gas-phase reaction SeCl2 + NH3 → SeCl(NH2) + HCl by transition-state theory on CCSD(T)//PBE0-D3(BJ) (remark: not checked against measurements; the barrier from the reactants' complex may be much higher) => log10 of the rate per molecule in s⁻¹ under 100 Pa of the co-reactant (200 °C) 0.5, log10 of the rate per molecule in s⁻¹ under 100 Pa of the co-reactant (300 °C) 0.9, log10 of the rate per molecule in s⁻¹ under 100 Pa of the co-reactant (400 °C) 1.1
gaseous In(NEtMe)2, name: bis(ethylmethylamido)indium by ωB97M-V//ωB97X-D3(BJ) => N 2p share of the extra electron's orbital in the relaxed anion 36 %, In 5s share of the extra electron's orbital in the relaxed anion 29 %, In 5p share of the extra electron's orbital in the relaxed anion 18 %, H 1s share of the extra electron's orbital in the relaxed anion 7 %, root-mean-square radius of the extra electron's orbital in the relaxed anion 2.4 Å
zinc-blende CdS, Ag_Cd defect by DD-RSH-CAM => distance from the Ag atom to its nearest neighbour, S (charge +1) 2.43 Å, displacement of the Ag atom from the lattice site (charge +1) 0.90 Å, distance from the Ag atom to its nearest neighbour, S (charge 0) 2.51 Å, displacement of the Ag atom from the lattice site (charge 0) 0.02 Å, distance from the Ag atom to its nearest neighbour, S (charge -1) 2.55 Å, displacement of the Ag atom from the lattice site (charge -1) 0.02 Å
gaseous ZrClBr2, name: dibromochlorozirconium by r2SCAN-D4//ωB97X-D3(BJ) (remark: not checked against measurements; a ground state's spin is unsure) => adiabatic electron affinity 1.44 eV, anion vertical detachment energy 1.70 eV
cubic Sc₂O₃, Alᵢ defect by G0W0 from r2SCAN + r2SCAN relaxation energies (remark: a lower state may be missing; the host's gap may be too narrow; the carriers probably lie mostly on the host's atoms; not converged with the cell's size; not checked against measurements) => transition level above valence band (+1/0) 5.13 eV
amorphous SiO2 with 4.1 OH per nm², reaction [C8H17O3P]H* + RuO4 → [C8H17O3P]ORuO2(OH)* at a full inhibitor layer of octylphosphonic acid (bound by OctPO3H2 + OH* → PC8H18O3* + H2O; 4.1 per nm²), less one molecule per cell,, 1.45 nm² cell by r2SCAN+rVV10 (remark: not checked against measurements; an unconfirmed saddle; one patch of a glass that a learned potential made; the reference layer relaxed to a lower form; the slab has a lower form) => transition-state energy (relative to the separated reactants) 0.73 eV, activation barrier (from the adsorbed state) 1.33 eV
Rh (Fm3̄m, cubic), self-supporting film (orientation (110), thickness 0.67 nm), 5 atomic layers, 300 K, current along [1-10] by PBEsol + non-self-consistent spin-orbit coupling on rescaled r2SCAN geometries (remark: not checked against measurements; functionals differ widely on its moments) => ballistic conductance per width (Fermi level shifted by -0.2 eV) 13.0 G₀/nm, ballistic conductance per width (Fermi level shifted by -0.1 eV) 15.0 G₀/nm, ballistic conductance per width (Fermi level shifted by +0.1 eV) 13.6 G₀/nm, ballistic conductance per width (Fermi level shifted by +0.2 eV) 14.6 G₀/nm
amorphous InGaZnO4, O atom (bonded to 1 In, 1 Ga and 1 Zn at 1.87 to 2.10 Å), defect-free, quenched sample 4 by r2SCAN with semicore states (remark: such values missed their lab check; a learned potential made the glass) => quadrupole coupling C_Q of ¹⁷O 4.39 MHz
reaction Ir(EtCp)* + O* → Ir(cyclo[C(CHCH3)CHCHCHCH])* + OH* on Ir(211) by harmonic transition-state theory on RPBE//rev-vdW-DF2 => log10 of the forward rate constant in s⁻¹ (200 °C, per site at unit coverages) 3.3, log10 of the forward rate constant in s⁻¹ (300 °C, per site at unit coverages) 5.1, log10 of the forward rate constant in s⁻¹ (400 °C, per site at unit coverages) 6.4, log10 of the backward rate constant in s⁻¹ (300 °C, per site at unit coverages) 1.5
Si-Ge bond oxidation in an aqueous medium with HO₂⁻ as the oxidant (SiGe represented by a Si(GeH₃)F₂-GeH₃ cluster), 3 further explicit waters, etchant at 1 mol/L, an alternative to the lowest path found, multistep oxidation by PBE0-D3(BJ)/SMD//B3LYP-D4 (remark: this method missed its lab check; rough, as a constrained structure stands in for a saddle; ωB97M-V's barriers for Ge and SiGe are far above those from measured etch rates) => Gibbs energy barrier at 25 °C (largest rise from the reactants or any minimum reached first) 57.5 kJ/mol
β-Si3N4(0001) with 6.0 NH2 and 6.0 NH per nm², reaction N-H* + SiH2I2 → N-SiHI2* + H2 (first ligand exchange), 1.50 nm² cell by r2SCAN+rVV10 => H-H distance at the transition state (a bond that the reaction forms) 1.02 Å, Si-N distance at the transition state (a bond that the reaction forms) 1.79 Å, N-H distance at the transition state (a bond that the reaction breaks) 1.34 Å, Si-H distance at the transition state (a bond that the reaction breaks) 1.78 Å, lower bound on the transition state's imaginary frequency 1403 cm-1
the gas-phase ion-pair formation e⁻ + MoBr2 → MoBr⁺ + Br⁻ + e⁻ by PBE0-D3(BJ)//ωB97X-D3(BJ) (remark: not checked against measurements) => thermochemical threshold energy at 0 K 8.11 eV
OH-terminated amorphous Al₂O₃ (7.2 OH nm⁻²), reaction [C6H6N]* + Mo(CO)6 → [C6H6N]Mo(CO)5* + CO at a full inhibitor layer of aniline (bound by aniline + OH* → C6H6N* + H2O; 4.5 per nm²), 1.11 nm² cell, gas at 10 Pa by transition-state theory on r2SCAN+rVV10 (remark: not checked against measurements; from a constrained structure, not a true saddle; one patch of a glass that a learned potential made; the final products' energy is unknown; the slab has a lower form; with estimated vibrations) => log10 of the net rate per site in s⁻¹, ignoring competing reactions (150 °C) -70.1, log10 of the net rate per site in s⁻¹, ignoring competing reactions (250 °C) -56.8, log10 of the net rate per site in s⁻¹, ignoring competing reactions (350 °C) -47.7
InAs, Ge_In defect, charge +1, no free-carrier scattering, 1e20 defects/cm³ by HSE06 (partly with r2SCAN force constants) + T-matrix and Boltzmann transport (remark: the same calculation in r2SCAN missed its lab check on dopants that give free carriers; the defect's scattering is probably a little low) => lattice thermal conductivity at 200 K 32.5 W/(m K), lattice thermal conductivity at 400 K 16.0 W/(m K), lattice thermal conductivity at 600 K 10.2 W/(m K)
isolated neutral Be–In atom pair, lowest electronic state found, classical scattering by the repulsive part of the potential, by centre-of-mass energy by scalar-relativistic ωB97M-V (remark: not checked against measurements) => momentum-transfer cross section (at 100 eV) 2.43 Å², momentum-transfer cross section (at 300 eV) 1.33 Å², momentum-transfer cross section (at 1000 eV) 0.579 Å², momentum-transfer cross section (at 3000 eV) 0.241 Å²
the gas-phase reaction CuCp + H2O → Cu(OH) + CpH by PBE0-D3(BJ) (remark: not checked against measurements) => reaction enthalpy at 298 K 69.4 kJ/mol, reaction entropy at 298 K and 1 bar 26 J/(mol K)
bare TiN(100) surface, reaction [C2H3O2]* + Zr(NMe2)4 → NMe2* + [C2H3O2]Zr(NMe2)3* (Zr(NMe2)4 = tetrakis(dimethylamido)zirconium) at a full inhibitor layer of acetic acid (bound by AcOH → C2H3O2* + ½ H2; 5.6 per nm²), less one molecule per cell,, 1.78 nm² cell, gas at 10 Pa by transition-state theory on r2SCAN+rVV10 (remark: not checked against measurements; from a constrained structure, not a true saddle; the top may be a constrained point on the way into the layer; with estimated vibrations) => log10 of the reverse rate constant in s⁻¹ (250 °C) 12.4
gas-phase ligand-exchange reaction IrF₆ + SiH₃N(CH₃)₂ → Ir(N(CH₃)₂)F₅ + SiH₃F by transition-state theory with Eckart tunneling on PW6B95-D3(BJ)//ωB97X-D3(BJ) (remark: not checked against measurements; in ωB97M-V at 300 °C it's limited by collisions, so only an upper bound; needs a change of spin, so may be far slower; overstated, as the saddle lies below the reactants; strong spin-orbit coupling is left out) => log10 of the rate constant in cm³ molecule⁻¹ s⁻¹ (100 °C, quartet path, high-pressure limit) -9.5, log10 of the rate constant in cm³ molecule⁻¹ s⁻¹ (200 °C, quartet path, high-pressure limit) -9.5, log10 of the rate constant in cm³ molecule⁻¹ s⁻¹ (300 °C, quartet path, high-pressure limit) -9.5, log10 of the rate constant in cm³ molecule⁻¹ s⁻¹ (400 °C, quartet path, high-pressure limit) -9.6
4H-SiC, Bᵢ defect, net spin 1 μB at charge +2 and 0 μB at charge +1 by r²SCAN (remark: such values missed their lab check) => relaxation energy (charge +2, from the geometry of charge +1) 0.60 eV, Huang Rhys factor (charge +2, from the geometry of charge +1) 9.3, effective phonon energy (charge +2, along the +2/+1 configuration coordinate) 60 meV, relaxation energy (charge +1, from the geometry of charge +2) 0.48 eV, Huang Rhys factor (charge +1, from the geometry of charge +2) 6.7, effective phonon energy (charge +1, along the +2/+1 configuration coordinate) 65 meV
Si(OSiH₃)₂(OH)-OSiH₃ cluster model of SiO₂ at the second transition state of H₂SO₄-mediated Si–O bond hydrolysis in water, 3 further explicit waters, etchant at 1 mol/L, its parts already together, associative path; at this point: H transfer by ωB97M-V/SMD//B3LYP-D4 => Si-O Wiberg bond order (bond to the leaving group) 0.46, intrinsic atomic orbital charge on the central Si 1.88 e, intrinsic atomic orbital charge on the leaving O -0.90 e
bare RuAl(110) surface, C atom (bonded to 3 H and B, and to Ru of the surface; one of 2 alike) of intact adsorbed BMe3, coverage 1.00 per nm² by PBEsol ΔSCF on r2SCAN+rVV10 geometries (remark: not checked against measurements) => core-level C 1s binding-energy shift (relative to C bonded to 3 H and B in gaseous BMe3, after adding the adsorbate-free surface's work function) -1.43 eV
otherwise H-terminated GaN(0001), reaction NH2* + H* → NH3(g) (recombinative desorption) at two neighbouring top atoms (Ga-NH2 and Ga-H), H on three top atoms in four, 1.05 nm² cell by r2SCAN+rVV10 (remark: the surface rearranged as it relaxed) => zero-point correction to the activation barrier -0.09 eV, zero-point correction to the reaction energy (to the separated products) -0.04 eV
O-deficient orthorhombic Pca2_1 Hf₀.₅Zr₀.₅O₂ with uncompensated vacancies on 3.12% of the O sites, (111) film at 0% biaxial strain, one quasi-random Hf16Zr16O62 cell, single domain, axis 1 the long one and 3 along the polarization as counted from fluorite by r2SCAN+rVV10 (remark: not checked against measurements) => piezoelectric constant d33,f of a clamped film (along its normal) -2.65 pm/V
intermediate in the aqueous cleavage of the Si-O bond of Si(CH3)2(OH)-OH (a cluster model of a low-k organosilicate) by F⁻, 3 further explicit waters, etchant at 1 mol/L, associative path; at this point: adduct by B3LYP-D4/C-PCM => Si-O distance (bond to the leaving group) 1.720 Å, Si-F distance (new bond) 1.807 Å, angle between the new bond and the bond to the leaving group 87 degrees
Cu (Fm3̄m, cubic), Cu-site Nb at the energy barrier top for 1/2[11̄0] shear on (110) by PBEsol on r2SCAN geometries (remark: not checked against measurements; the reference site may not be converged) => segregation energy (on the site nearest the fault plane, negative if bound) -0.049 eV, segregation energy (on the lowest site near the fault, negative if bound) -0.159 eV
amorphous Ga-Zn oxide (Ga:Zn = 5:1), O atom (bonded to 3 Ga; 3.88 Å from the defect) at interstitial H (charge -1; as H on metal; nearest metals Ga at 1.7 Å, Ga at 2.0 Å, Ga at 2.5 Å, Zn at 2.9 Å and Ga at 3.1 Å) by HSE06 on r2SCAN geometries (remark: such values missed their lab check; a learned potential made the glass; usually not the lowest form at this charge) => quadrupole coupling C_Q of ¹⁷O 5.84 MHz
OH-terminated amorphous Ta₂O₅ (4.7 OH nm⁻²), reaction OH* + AcOH → OAc* + H2O (AcOH = acetic acid), 1.27 nm² cell by optB88-vdW//r2SCAN+rVV10 (remark: not checked against measurements; one patch of a glass that a learned potential made; the slab has a lower form) => reaction energy (from the separated reactants to the adsorbed products) -1.30 eV, reaction energy (from the separated reactants to the separated products) -0.06 eV, reaction energy (from the separated reactants to the separated products, with the surface annealed) -0.33 eV, desorption energy of the gaseous product 1.24 eV
GaMgLa (P6̄2m, hexagonal), r2SCAN structure by HSE06 + Boltzmann transport with a constant mean free path (remark: the same calculation in r2SCAN missed its lab check; its Fermi surface is small, so slight doping could change this greatly; so anisotropic that a polycrystal's value can lie far from the mean) => apparent carrier density from the size of the mean Hall coefficient at 295 K 0.192 ×10²² cm⁻³, Hall mobility at 295 K per nm of mean free path 1.75 cm²/(V s)
AlAs, La_Al defect by r²SCAN => Bader charge of the La atom (defect charge 0) 1.59 e
first transition state in the aqueous oxidation of the Ge-Si bond of GeH2(SiH3)-SiH3 (a cluster model of SiGe) by H2O2 with NH3, 3 further explicit waters, etchant at 1 mol/L, its parts already together, multistep oxidation; at this point: Si-O forms by ωB97M-V/SMD//B3LYP-D4 => Ge-Si Wiberg bond order (bond to the leaving group) 0.97, intrinsic atomic orbital charge on the central Ge 0.03 e, intrinsic atomic orbital charge on the leaving Si 0.49 e
In-Ga-Zn oxide (amorphous, 2:1:2 metal atomic ratio), O atom (neighbours Zn at 1.99 Å (which has 4 O), In at 2.05 Å (4 O), In at 2.12 Å (5 O), Zn at 2.12 Å (4 O); 3.0 Å from the defect) at an O vacancy (charge 0; the missing O was bonded to 1 In, 1 Ga and 1 Zn; nearest metals Ga at 1.6 Å, Zn at 1.6 Å, In at 2.0 Å, In at 3.5 Å and Ga at 3.6 Å), 1 eV broadening, energy scale calibrated to ZnO's measured peak by LAK with a full core hole on r2SCAN geometries (remark: such values missed their lab check; a learned potential made the glass) => onset of the O K-edge absorption (where the cross-section reaches 0.25 Mb) 531.05 eV, centroid of the O K-edge absorption (over 528 to 548 eV) 538.86 eV, peak energy of the O K-edge absorption (1st of 2 peaks) 533.5 eV, peak energy of the O K-edge absorption (2nd of 2 peaks) 540.2 eV
the aqueous cleavage of the Zr-N bond of Zr(OH)3-NHZr(OH)3 (a cluster model of the oxidised surface of a nitride of Zr) by water, 3 further explicit waters, in pure water, hydrolysis by ωB97M-V/SMD//B3LYP-D4 (remark: this method missed its lab check; rough, as its top isn't a saddle; the metal has fewer neighbors than in many solids, so may react far more easily than its film; the metal may hold too few waters; ωB97M-V's barriers on metals are below measured ones; forms with a further bridge, which can be much lower, were left out) => Gibbs energy barrier at 25 °C (largest rise from the reactants or any minimum reached first) 43.9 kJ/mol, log10 of the Eyring rate per bond in s⁻¹ (25 °C, in pure water) 5.1